First-principles data

Within G0W0 from r²SCAN, beta-lithium arsenate is found to have an electron lifetime τ(Ec + 15 eV) from G_0W_0 of 7.52 fs.